gaseous GeOF, name: fluorooxogermanium / ωB97M-V without VV10//ωB97X-D3(BJ) / electric dipole moment: 2.51 D
gaseous CuCl(NMe3), name: chloro(trimethylamine)copper / ωB97M-V without VV10//ωB97X-D3(BJ) / electric dipole moment: 8.79 D
gaseous InCl2(NHMe) / PBE0-D3(BJ) / molecular dipole moment: 3.01 D / HOMO level: -7.20 eV / calculated frontier orbital energy gap: 5.13 eV / zero-point correction: 146.3 kJ mol⁻¹ / standard molar entropy at 298 K: 388 J/(mol K) / strongest IR band position (harmonic): 1129 1/cm
gaseous PtCl(CO)2, name: dicarbonylchloroplatinum / ωB97M-V without VV10//ωB97X-D3(BJ) / electric dipole moment: 3.48 D
gaseous Rh(acac), acac: acetylacetonate / ωB97X-D3(BJ) (remark: a ground state's spin is unsure) / electric dipole moment: 0.15 D
gaseous Sn(SiH3)Cl3 / ωB97X-D3(BJ) / electric dipole moment: 3.99 D
gaseous Ga(SiH3)(CH3)2 / ωB97X-D3(BJ) / electric dipole moment: 1.22 D
gaseous TeMe / PBE0-D3(BJ) (remark: spin-orbit coupling is treated only roughly) / molecular dipole moment: 1.29 D / HOMO level: -5.91 eV / calculated frontier orbital energy gap: 2.19 eV / zero-point correction: 91.1 kJ mol⁻¹ / standard molar entropy at 298 K: 263 J/(mol K) / strongest IR band position (harmonic): 441 1/cm
gaseous Cu3(C5HF6N2)3 (C5HF6N2 has SMILES FC(F)(F)c1cc(C(F)(F)F)[n-]n1), from the crystal with space group P-1, 2 formula units per primitive cell / rev-vdW-DF2 / electric dipole moment: 0.05 D / harmonic wavenumber of the lowest-frequency vibrational mode: 8 1/cm / mean r(Cu–N): 1.848 Å
an isolated pair of neutral Li and F atoms, lowest electronic state found, positive if the F end is positive / scalar-relativistic r²SCAN / dipole moment μ at an interatomic distance of 0.05 Å: 0.31 D / dipole moment μ at an interatomic distance of 0.07 Å: 0.68 D / dipole moment μ at an interatomic distance of 0.1 Å: 1.09 D / dipole moment μ at an interatomic distance of 0.125 Å: 1.61 D / dipole moment μ at an interatomic distance of 0.15 Å: 2.86 D / dipole moment μ at an interatomic distance of 0.2 Å: 5.28 D
gaseous SiH3N(CH3)2 / PBE0-D3(BJ) / μ: 0.99 D / HOMO energy: -6.41 eV / calculated HOMO-LUMO gap (E_LUMO − E_HOMO): 6.18 eV / vibrational zero-point energy: 281.1 kJ mol⁻¹ / standard molar entropy at 298 K: 327 J/(mol K)
gaseous GeF4(CO) / PBE0-D3(BJ) / molecular dipole moment: 0.88 D / HOMO level: -11.16 eV / calculated frontier orbital energy gap: 9.32 eV / zero-point correction: 41.7 kJ mol⁻¹ / standard molar entropy at 298 K: 397 J/(mol K) / strongest IR band position (harmonic): 793 1/cm